First-principles data

- OH-terminated amorphous SiO2 (4.1 OH nm⁻²), band of the torsion of OH bonded to Si (the lower in wavenumber of 2 such; one mode per cell) at the reacting site after the step O-H* + HfCl4 → O-HfCl3* + HCl, cell area 1.5 nm²: r²SCAN+rVV10 (remark: not checked against measurements; one small patch, and a learned potential made the glass; the product may have lower forms; less sure, as it couples to atoms that were held) per-cell infrared absorption intensity for light polarized normal to the surface 0.0 km/mol
- AlN(10-10) surface with each top-layer Al capped by one OH and each top-layer N by one H, band of the antisymmetric Al-N stretch of NH bonded to three Al (mixed with the skeletal bend at NH bonded to three Al; skeletal bend at Al bonded to three N and O; 9 modes per cell), cell area 0.9 nm²: DFT (PBEsol) (remark: not checked against measurements; rough, from few k-points) total in-plane IR intensity per cell (both components added) 2000 km/mol
- otherwise pristine 2×1-reconstructed silicon (001) surface, band of the Si-Si stretch of SiH2 bonded to two Si (mixed with the motion of the slab's own bonds; the higher in wavenumber of 2 such; one mode per cell) at the reacting site before the step SiH2* → Si* + H2(g) (bridging the two atoms of one dimer (Si and Si)), cell area 2.4 nm²: r²SCAN+rVV10 (remark: not checked against measurements; this method's intensities are noisy on Si and Ge, and weak ones by twofold or more) per-cell infrared absorption intensity for light polarized normal to the surface 0.3 km/mol
- β-Si3N4(0001) with 6.0 NH2 and 6.0 NH per nm², band of the antisymmetric Si-N stretch of N bonded to Hf and two Si (one mode per cell) at the reacting site before the step N-HfCl3* + NH3 → N-HfCl2(NH2)* + HCl (earlier: HfCl4 binds at N-H and loses Cl as HCl), 1.5 nm² cell: DFT (PBEsol) (remark: not checked against measurements; rough, from few k-points) total in-plane IR intensity per cell (both components added) 720 km/mol
- hydroxylated monoclinic HfO2(-111), with 2.3 terminal OH and 2.3 bridging OH per nm², band of the O-H stretch of hydrogen-bonded OH bonded to two Hf and Mo (one mode per cell) at the reacting site after the step Mo(CO)6 → Mo(CO)5* + CO, 1.3 nm² cell: rev-vdW-DF2 (remark: not checked against measurements; the product may have lower forms) per-cell infrared absorption intensity for light polarized normal to the surface 0.2 km/mol
- hydroxylated α-Al2O3(0001), with 15.3 bridging OH per nm², band of the C-C stretch of CH bonded to two C and Hf (mixed with the bend of CH bonded to two C and Hf; the 4th highest in wavenumber of 4 such; one mode per cell) at the reacting site after the step O-H* + Hf(MeCp)2Me(OMe) → O-Hf(MeCp)2(OMe)* + CH4, 1.4 nm² cell: DFT (PBEsol) (remark: not checked against measurements; the product may have lower forms) per-cell infrared absorption intensity for light polarized normal to the surface 0.1 km/mol
- otherwise H-passivated (110) surface of Ge, band of the bend of GeH bonded to three Ge (4 modes per cell) at the reacting site before the step SiH3* → SiH* + H2(g) (at two bonded surface atoms (Ge-SiH3 and Ge-H)), cell area 1.4 nm²: rev-vdW-DF2 (remark: not checked against measurements) per-cell infrared absorption intensity for light polarized normal to the surface 1.4 km/mol
- clean Si0.75Ge0.25(001)-2×1, band of the twist of SiH2 bonded to two Si (mixed with the wag of SiH2 bonded to two Si; one mode per cell) at the reacting site after the step Si2H6(g) → Si2H5* + H* (at the two atoms of one dimer (bare Si and bare Si)), cell area 2.4 nm²: rev-vdW-DF2 (remark: not checked against measurements; the product may have lower forms) per-cell infrared absorption intensity for light polarized normal to the surface 0.1 km/mol